r2SCAN+rVV10 gives a surface Ta atom (bonded to 5 N, and to Si of the adsorbate; 0.6 Å below the adsorbate-free surface's top heavy atom) beside reacted SiMe3(NHSiMe3) (split into C3H10NSi (on Ta) and C3H9Si (on Ta)) on clean c-TaN(100) with a distorted structure (adsorption density 0.65 nm⁻²) (remark: the thin slab distorts; the surface is metastable, as it has a lower form; other products may be lower) a smallest bonded Ta–N distance of 2.18 Å, a longest Ta–N bond length of 2.30 Å and a Ta–Si bond length to the adsorbate of 2.67 Å.